Computed values

Q: What does LDA on r2SCAN+rVV10 geometries give for a free-standing HfO₂ slab (parent phase: polar orthorhombic Pca21, orientation: (111), cation layers: 5) (polar axis c, with 1 × (O replaced by N on the positive face and O replaced by F on the negative face) per 45 Å² cell) (remark: not checked against measurements)?
A: The energy change from the bare film (per pair of charges put on the faces, taking up HF and NH3 and giving off H2O, negative if favorable) is -0.111 eV and the vacuum level difference between the polar faces (positive minus negative) is -0.31 eV.